[r²SCAN] trigonal MgCaLiPTe (space group P3m1, no. 156): magnetic moment = 0.00 μ_B/atom
[r²SCAN] orthorhombic Si2C5 (space group Pna2_1, no. 33): atomic volume = 16.3 Å³/atom
[r²SCAN] monoclinic TiHfZn2N4 (space group Pm, no. 6): formation energy from the elements = -1.09 eV atom⁻¹
[r²SCAN] hexagonal Pd5Ba (space group P6/mmm, no. 191): magnetic moment = 0.00 μ_B/atom
[HSE] monoclinic BaGeAs8O12F6 (space group P2/m, no. 10): ε_inf = 2.73, lowest optical phonon frequency ω_opt(Γ) = -42 1/cm, maximum phonon frequency ω_max at Γ (with NAC) = 819 1/cm
[r²SCAN] Hg3Ge18O6N20 (space group P-6): magnetic moment = 0.00 μ_B/atom
[r²SCAN+rVV10] orthorhombic Ir4TeSe5 (space group P2_12_12, no. 18): theoretical density = 11.34 g/cc, formation energy ΔEcp relative to the most competing phases = 80 meV/atom, cohesion energy = 4.92 eV atom⁻¹
[HSE] cubic hafnium molybdate (space group P2_13, no. 198): calculated bandgap = 5.00 eV
[DD-r²SCANH] orthorhombic AlLiSi2C3 (space group Cmc2_1, no. 36): difference between the lowest direct and fundamental band gaps (E_dir − Eg) in DD-r2SCANH = 0.00 eV
[r²SCAN] Nd4NiSi3O13 (space group P63): theoretical density = 5.84 g/cc, formation energy ΔEcp relative to the most competing phases = 27 meV/atom
[r²SCAN+U] NaNi3O6 (space group C2/m): theoretical density = 4.27 g/cc, formation energy ΔEcp relative to the most competing phases = 21 meV/atom
[r²SCAN+rVV10] tetragonal Zn2GeP2Te (space group I-4m2, no. 119), (100) facet: surface formation energy = 0.74 J m⁻²
[r²SCAN+rVV10] hexagonal tantalum monoarsenide (space group P-6m2, no. 187), (21-31) facet: surface formation energy = 2.16 J m⁻²
[r²SCAN] monoclinic CuZrHf (space group C2/m, no. 12): bulk modulus K = 120 GPa
[r²SCAN's bands fitted to HSE06's (with spin-orbit coupling)] monoclinic MoWTe4 (space group Cm, no. 8), temperature: 600, bands: hse06, carriers: holes, doping: 19: HSE06 band gap of the underlying bands, including spin–orbit coupling = 1.12 eV
[r²SCAN+rVV10] orthorhombic HfTb3S6 (space group Pnnm, no. 58) (remark: 4f moments left out): magnetic moment = 0.00 μ_B/atom
[r²SCAN+rVV10] monoclinic K3TeSeSCl (space group Pm, no. 6): atomic volume = 31.7 Å³/atom
[r²SCAN] tetragonal NdCa4O5 (space group I4/m, no. 87): energy width ΔE of the transparent range above the lowest plasmon resonance = 3.11 eV, width of the spectral range with hyperbolic behavior = 0.00 eV, CIELAB chroma C*ab = 53, perceptual lightness L* = 29, CIELAB a* = 50, CIE 1976 colour parameter b* = 19
[the Bethe-Salpeter equation for an X-ray absorption spectrum (on r²SCAN's bands)] tetragonal RuOCl4 (space group I4, no. 79): BSE-calculated cross-section σ at the first peak of the oxygen K-edge NEXAFS spectrum = 6.19 Mb
[r²SCAN+rVV10] NaAsN2 (space group I-42d), (112) surface (remark: may be polar): surface formation energy = 2.02 J m⁻²
[r²SCAN] hexagonal Ti4GeB2N2 (space group P-6m2, no. 187): r2SCAN resistivity of a square wire of width 8 nm at 300 K = 28.5 μΩ-cm
[r²SCAN] BaInO (space group Pmmm): atomic volume = 23.4 Å³/atom
[r²SCAN] rhombohedral InSc3O6 (space group R-3, no. 148): calculated bandgap = 4.64 eV
[r²SCAN] orthorhombic CoNa2F4 (space group Pbam, no. 55): atomic volume = 12.0 Å³/atom
[r²SCAN+U] monoclinic TiMnBi2O6 (space group P2_1, no. 4), (101) facet: surface formation energy = 0.86 J m⁻²
[r²SCAN] hexagonal rhodium monoboride (space group P-6m2, no. 187): magnetic moment = 0.00 μ_B/atom
[r²SCAN+rVV10] tetragonal zinc carbodiimide (space group I-42d, no. 122): calculated smallest direct gap = 4.20 eV
[HSE] orthorhombic CrMgLuO4 (space group Imma, no. 74): calculated smallest direct gap = 4.69 eV, calculated Eg (with SOC) = 4.41 eV
[r²SCAN] rhombohedral Ta4Hg3O12 (space group R3, no. 146): shear modulus = 49.8 GPa, Young's modulus E = 129 GPa
[r²SCAN with the gap of HSE06, with independent particles] monoclinic Nb3TaTi8Ga4Sc4Sb4O48 (space group Cm, no. 8): k_film(193 nm) = 1.14, Re(ñ) of the film at 193 nm = 2.21
[r²SCAN+rVV10] monoclinic TaTiSrKO6 (space group Cm, no. 8): theoretical density = 6.05 g/cc, formation energy ΔEcp relative to the most competing phases = 13 meV/atom, cohesion energy = 6.54 eV atom⁻¹
[r²SCAN+U] orthorhombic Nb3Ni2SbO12 (space group Cmm2, no. 35): theoretical density = 5.78 g/cc, formation energy ΔEcp relative to the most competing phases = 30 meV/atom